Computed values

| Crystal | Symmetry | Case | Method | Remark | Result |
|---|---|---|---|---|---|
| orthorhombic iridium monosilicide | Pnma, orthorhombic | Ta_Ir defect | optB86b-vdW on r2SCAN geometries | not checked against measurements | solution energy (against bulk Ta and bulk Ir) 0.70 eV |
| trigonal tungsten hemicarbide | P-31m, trigonal | K_W defect | optB86b-vdW on r2SCAN geometries | not checked against measurements | solution energy (against bulk K and bulk W) 5.13 eV |
| hexagonal niobium disilicide | P6_222, hexagonal | Ir_Si defect | RPBE on r2SCAN geometries | not checked against measurements | solution energy (against bulk Ir and bulk Si) 1.24 eV |
| GeSe2 (amorphous) | - | one H2O molecule, at one cell's lowest site, centred 2.98 Å from the nearest atom of the undisturbed glass, closest contact H to Se 2.59 Å | r2SCAN on r2SCAN+rVV10 geometries | not checked against measurements; a learned potential made the glass | solution energy (from the free gas, negative if bound) -0.33 eV |
| molybdenum interstitial in amorphous TiSi2O6 | - | charge 0, mean over cells' lowest sites | DD-PBE0 on r2SCAN geometries | not checked against measurements; a learned potential made the glass; charge or spin leaves the guest in some cells; an electronic state is unsure; this method may prefer other sites | solution energy (against a free Mo atom) -2.46 eV |
| an extra B atom in amorphous Ta40W35Si25 | - | relaxed from the largest voids, mean over sites | r2SCAN meta-GGA | not checked against measurements; a learned potential made the glass; the glass settled further at some sites | solution energy (against bulk B) -0.53 eV |
| orthorhombic dinickel silicide | Pnma, orthorhombic | Al_i defect | RPBE on r2SCAN geometries | not checked against measurements; it pushes an atom of Si off its site | solution energy (against bulk Al) 2.72 eV |
| an extra Ir atom in amorphous silicon oxycarbide with 9% C and no H | - | charge 0, mean over cells' lowest sites | r2SCAN meta-GGA | not checked against measurements; the glass is a bond-switching model; the glass settled further in some cells | solution energy (against bulk Ir) 3.66 eV; solution energy (against a free Ir atom) -3.44 eV |
| nickel interstitial in amorphous AlN | - | charge +3, Fermi level at mid-gap, mean over cells' lowest sites | r2SCAN meta-GGA | not checked against measurements; a learned potential made the glass; charge or spin leaves the guest in some cells | solution energy (against bulk Ni) 4.30 eV; solution energy (against a free Ni atom) -0.29 eV |
| cubic wolfram | Pm-3n, cubic | He at a vacancy trap site, the lowest of the inequivalent W sites, He next to 14 W, including the vacancy's formation, He taken from He gas | r2SCAN+rVV10 on rescaled r2SCAN geometries | not checked against measurements | solution energy (without zero-point energy) 5.66 eV; solution energy (with zero-point energy from r2SCAN) 5.74 eV |
| rhodium interstitial in amorphous ZrO2 | - | charge -1, Fermi level at mid-gap, mean over cells' lowest sites | HSE06 on r2SCAN geometries | not checked against measurements; a learned potential made the glass | solution energy (against a free Rh atom) -1.17 eV |
| hexagonal titanium carbosilicide | P6_3/mmc, hexagonal | Sn_i defect | r2SCAN meta-GGA | not checked against measurements; it pushes an atom of Si off its site | solution energy (against bulk Sn) 1.50 eV |
| trigonal divanadium nitride | P-31m, trigonal | Ca_V defect | RPBE on r2SCAN geometries | not checked against measurements | solution energy (against bulk Ca and bulk V) 3.10 eV |
| Y2Si2O7 (amorphous) | - | one N2 molecule, at one cell's lowest site, centred 2.23 Å from the nearest atom of the undisturbed glass, closest contact N to O 2.57 Å | PBE0-D3(BJ) on r2SCAN+rVV10 geometries | not checked against measurements; a learned potential made the glass; bonds of the glass change | solution energy (from the free gas, negative if bound) 0.39 eV |
| molybdenum interstitial in amorphous GeS2 | - | charge +3, Fermi level at mid-gap, mean over cells' lowest sites | DD-PBE0 on r2SCAN geometries | not checked against measurements; a learned potential made the glass; the guest binds to a flaw of the glass in some cells; this method may prefer other sites | solution energy (against a free Mo atom) -2.97 eV |
| an extra Rh atom in amorphous W39Si23N38 | - | relaxed from the largest voids, mean over sites | r2SCAN meta-GGA | not checked against measurements; a learned potential made the glass; an estimate, as the glass settled further at some sites; the glass settled further at some sites | solution energy (against bulk Rh) -0.12 eV |
| cubic titanium(III) nitride | Fm-3m, cubic | La_Ti defect | optB86b-vdW on r2SCAN geometries | not checked against measurements | solution energy (against bulk La and bulk Ti) 4.80 eV |
| orthorhombic rhodium monosilicide | Pnma, orthorhombic | Fe_Rh defect, rich limits set by the pure elements or spontaneous vacancies, ignoring other compounds | optB86b-vdW on r2SCAN geometries | not checked against measurements | solution energy (Rh-rich, Fe from bulk Fe) 1.17 eV; solution energy (Si-rich, Fe from bulk Fe) -0.40 eV |
| hexagonal vanadium disilicide | P6_222, hexagonal | B_i defect, most stable site, B next to 4 Si and 4 V, B taken from B2H6 with release of H2 | PBEsol on rescaled r2SCAN geometries | not checked against measurements | solution energy (without zero-point energy) 1.39 eV; solution energy (with zero-point energy from r2SCAN) 1.08 eV |
| tetragonal niobium trialuminide | I4/mmm, tetragonal | V_Nb–B complex, B next to 4 Al and 1 Nb, including the vacancy's formation, B taken from α-rhombohedral B, removed Nb referred to the pure element | RPBE on rescaled r2SCAN geometries | not checked against measurements; a site further from the vacancy may bind it more | solution energy (without zero-point energy) 4.15 eV |
| an extra Zr atom in amorphous Hf41Si11N48 | - | relaxed from the largest voids, mean over sites | r2SCAN meta-GGA | not checked against measurements; a learned potential made the glass | solution energy (against bulk Zr) 0.05 eV |
| interstitial Ag atom in amorphous hydrogenated silicon nitride, a-SiN:H, containing 20 at.% H | - | charge +1, Fermi level at mid-gap, mean over cells' lowest sites | HSE06 on r2SCAN geometries | not checked against measurements; the glass is a bond-switching model; the glass settled further in some cells; the guest binds to a flaw of the glass in some cells | solution energy (against a free Ag atom) -0.93 eV |
| hexagonal vanadium(III) nitride | P-6m2, hexagonal | F_i defect, most stable site, F next to 3 V and 6 N, F taken from HF with release of H2 | PBEsol on rescaled r2SCAN geometries | not checked against measurements | solution energy (without zero-point energy) 5.19 eV; solution energy (with zero-point energy from r2SCAN) 5.20 eV |
| tetragonal iridium(IV) oxide | P4_2/mnm, tetragonal | Be_Ir defect, rich limits set by the pure elements or spontaneous vacancies, ignoring other compounds | PBEsol on r2SCAN geometries | not checked against measurements | solution energy (Ir-rich, Be from bulk Be) -2.48 eV; solution energy (O-rich, Be from bulk Be) -5.14 eV |